Calculated properties

Within PBEsol on HSE06 geometries, Ca on Ga's site next to Ca on Ga's site in wurtzite GaN (P63mc) (charge -1, spin 1/2, about Cs symmetry) is found to have a N↑ − N↓ summed over all Ca atoms of 0.04 electrons, a N↑ − N↓ summed over all Ga atoms of 0.00 electrons and a N↑ − N↓ summed over all N atoms of 0.95 electrons. Within PBEsol on HSE06 geometries, a complex of an O vacancy and Ca incorporated on the Ga sublattice in monoclinic Ga2O3 (charge state 0, S = 1/2, at the O site coordinated by 3 Ga (mean bond length 1.91 Å) and the Ga site coordinated by 6 O (mean bond length 2.00 Å), approximately C1 symmetry) (remark: this charge is never the stable one) is found to have a N↑ − N↓ summed over all Ca atoms of 0.08 electrons, a N↑ − N↓ summed over all Ga atoms of 0.54 electrons and a N↑ − N↓ summed over all O atoms of 0.38 electrons.